Simulation summary

* silanol-terminated SiO₂(101) in the α-cristobalite structure, α_OH = 4.9 OH/nm² (single silanols only), reaction O-SiH(NMe2)2* + OH → O-Si(NMe2)2(OH)* + H (ligand's substitution by a radical; following O-H* + SiH(NMe2)3 → O-SiH(NMe2)2* + HNMe2; the grafted Si is bonded to one O of the surface), cell cross-section 1.63 nm² parallel to the surface: RPBE//r²SCAN+rVV10 (remark: not checked against measurements) overall reaction energy, from separated reactants to separated products -1.26 eV, E_rxn at the most stable site found (separated products vs. separated reactants) -1.58 eV, energy of reaction from isolated reactants to adsorbed products, before any product desorbs -1.21 eV, desorption energy of the gas-phase product -0.05 eV
* a-In–Ga–Zn–O with cation ratio In:Ga:Zn = 2:2:1, 98 O atoms, quenched, defect-free, sample ID 4: r2SCAN meta-GGA (remark: not checked against measurements; a learned potential made the glass) mean initial-state ΔE_B(O 1s) for the 7 sites with 2 Ga + 1 Zn coordination (zero at the mean of all O sites) 0.10 eV, mean initial-state O 1s BE shift of the 3 atoms with 3 Ga nearest neighbors (vs. the overall O mean) -0.18 eV, mean initial-state ΔE_B(O 1s) for the 19 sites with 2 In + 1 Ga coordination (zero at the mean of all O sites) -0.11 eV, mean initial-state ΔE_B(O 1s) for the 4 sites with 2 In + 2 Ga coordination (zero at the mean of all O sites) 0.16 eV, average O 1s binding energy of the 5 atoms bound to 2 In, 1 Ga and 1 Zn relative to that of all O atoms (initial-state approximation) 0.16 eV, mean initial-state ΔE_B(O 1s) for the 3 sites with 2 In + 1 Zn coordination (zero at the mean of all O sites) -0.40 eV
* amorphous HfO₂ with 6.7×10¹⁴ OH/cm², reaction [C4H10O3P]* + Ru(tmm)(CO)3 → [C4H10O3P]Ru(tmm)(CO)2* + CO (Ru(tmm)(CO)3 = tricarbonyl(trimethylenemethane)ruthenium) at a full inhibitor layer of butylphosphonic acid (bound by BuPO3H2 + OH* → PC4H10O3* + H2O; 3.3 per nm²), less one molecule per cell,, 1.19 nm² surface unit cell, gas-phase pressure of 10 Pa: transition-state theory on r²SCAN+rVV10 (remark: not checked against measurements; an unconfirmed saddle; one patch of a glass that a learned potential made; the separated products may be too high; with estimated vibrations) log₁₀ of the net reaction rate per surface site (s⁻¹) at 150 °C, side reactions ignored -13.1, log₁₀ of the net reaction rate per surface site (s⁻¹) at 250 °C, side reactions ignored -10.7, log₁₀ of the net reaction rate per surface site (s⁻¹) at 350 °C, side reactions ignored -9.1
* gas-phase reaction CoCp2 + Si(OH)(NH2)3 → Co(OSi(NH2)3)Cp + CpH, second reactant: a molecular model of a silanol on nitride; surface modeled: silicon nitride: PBE0-D3(BJ)//ωB97X-D3(BJ) (remark: not checked against measurements; the saddle lies below the separated products; another of the model's groups binds in the highest saddle, which may lie too low) Δ‡H at 298 K (quartet path, vs. separated reactants) 31.3 kJ/mol
* polar o-phase of ZrO₂ (Pca2_1) with Sn substituting 6.25% of the cations and 1.56% of the O sites left vacant without charge compensation, fully relaxed (zero stress), one Zr₃₀Sn₂O₆₃ SQS realization, single ferroelectric domain, Voigt axes 1 ∥ long lattice vector and 3 ∥ P counted from fluorite: GGA-PBEsol (remark: not checked against measurements) stiffness coefficient C11 330 GPa, stiffness coefficient C22 347 GPa, stiffness coefficient C33 343 GPa, stiffness coefficient C23 115 GPa, stiffness coefficient C13 95 GPa, stiffness coefficient C12 126 GPa
* gas-phase dissociative electron attachment e⁻ + Ag(MeCp) → Ag⁻ + MeCp: ωB97M-V//ωB97X-D3(BJ) (remark: not checked against measurements) 0 K thermochemical threshold energy 0.34 eV
* gas-phase YOBr fragmenting into YO and atomic bromine: PBE0-D3(BJ)//ωB97X-D3(BJ) (remark: not checked against measurements) ΔE_diss(0 K) 4.08 eV
* beta-Si₃N₄ in P6₃/m, O–P defect pair (O(N)–P(Si)), charge state -1, total spin 1/2, N site with CN = 3 (avg. N–Si 1.73 Å), point group ≈ C1: DD-PBE0 on HSE06 geometries (remark: this charge is never the stable one) total spin-up minus spin-down population of the N atoms 0.32 electrons, total spin-up minus spin-down population of the O atoms 0.00 electrons, total spin-up minus spin-down population of the P atoms 0.58 electrons, total spin-up minus spin-down population of the Si atoms 0.11 electrons
* Ru(0001) with 1 ML of H in fcc sites, Cl atom (bonded to Ru of the surface) of reacted Cl2 (split into 2 × Cl (on Ru)), areal coverage of 0.99 per square nanometer: PBEsol ΔSCF on r²SCAN+rVV10 geometries (remark: other products may be lower) binding energy E_b of the chlorine 2p3/2 level with respect to the Fermi energy after calibration to one experimental line 196.67 eV
* Si(111), with one CH3 on each top Si atom, recoil ejection of Si from the surface, kick along the outward normal to the Si atom, which has 4 Si-Si bonds to the surface and lies 3.09 Å below the highest atom, 1.15 nm² cell at 0 K: HSE06 on r²SCAN geometries (remark: the same calculation in r2SCAN missed its lab check on differences between elements' cohesive energies) unrelaxed removal energy of neutral Si (all atoms fixed) 9.45 eV
* interstitial O in a non-crystalline In-Ga-Zn mixed oxide (In:Ga:Zn = 4:1:1 by moles of metal), at a site where it rests at charge 0 as a peroxide ion, with O bonded to In at 2.12 Å, In at 2.29 Å, and O bonded to Ga at 2.07 Å, In at 2.17 Å, In at 2.49 Å, Fermi level at the conduction band minimum, against ½O2: HSE06 hybrid DFT (remark: a learned potential made the glass; not checked against measurements, and a related check on crystals missed; one site in one model) defect formation energy, q = 0 0.73 eV
* gas-phase electron-impact dissociative ionization Hf(NH₂)₃ + e⁻ → NH₂⁺ + Hf(NH₂)₂ + 2e⁻: PBE0-D3(BJ)//ωB97X-D3(BJ) (remark: not checked against measurements; the spin-orbit correction may lower a closed shell slightly too much) 0 K thermochemical threshold energy 15.48 eV
* a-InGaZnO₄ (low density, 5.24 g/cc), O atom (bonded to 1 In and 2 Ga; 3.46 Å from the defect) at an O vacancy (charge +2; the missing O was bonded to 2 In and 2 Zn; nearest metals In at 2.0 Å, Zn at 2.2 Å, Zn at 2.3 Å, Ga at 3.4 Å and Ga at 3.8 Å): HSE06 on r²SCAN geometries (remark: such values missed their lab check; a learned potential made the glass; includes a lasting rearrangement of the glass) ¹⁷O QCC (C_Q) 6.32 MHz
* gas-phase CFBrI fragmenting into CFBr and atomic iodine: r²SCAN-D4//ωB97X-D3(BJ) (remark: not checked against measurements) ΔE_diss(0 K) 1.55 eV
* cubic W in Im3̄m, under equibiaxial tensile strain in the (111) plane, relaxed along the normal: r2SCAN meta-GGA lowest Christoffel eigenvalue ρv² over all propagation directions (10% biaxial strain) 47.9 GPa
* amorphous In-Ga-Zn oxide (In:Ga:Zn = 10:1:1), O atom (bonded to 2 In and 1 Zn; 3.82 Å from the defect) at an O vacancy holding one H (charge +1; as H on metal; the missing O was bonded to 4 In; nearest metals In at 2.0 Å, In at 2.3 Å, In at 2.6 Å, In at 2.7 Å and Ga at 3.4 Å): r2SCAN meta-GGA (remark: not checked against measurements; a learned potential made the glass; without the cell's charged background, about 0.2 eV higher per unit of positive charge; with the core hole its sign may differ) initial-state chemical shift of the O 1s binding energy from its mean in the defect-free film -0.61 eV, initial-state contribution to the O 1s binding energy shift, referenced to the same atom with no defect present -0.08 eV